{"compound": "LuIr2Si2", "space_group": "P4/nmm", "method": "r2SCAN with the coupling to phonons", "electronic specific heat coefficient γ calculated with r2SCAN [mJ/(mol K²)]": 7.55}
{"compound": "ZnCuPd2", "space_group": "P4/mmm", "method": "DFT (r2SCAN)", "D_calc [g cm⁻³]": 10.50, "energy relative to competing phases [meV per atom]": 15, "DOS(EF) [per eV per atom]": 0.18}